## Rh substituting for one Si atom at a depth of 4.4 Å in Co/Si-terminated CoSi(100)
rev-vdW-DF2 results
Rh z-coordinate relative to the top atoms of the clean slab (positive towards vacuum): -4.34 Å
shift of Rh from its lattice site: 0.11 Å
shortest Rh–Co distance: 2.52 Å
shortest Rh–Si distance: 2.57 Å
q_Bader(Rh): -0.49 e
maximum displacement of the host atoms: 0.31 Å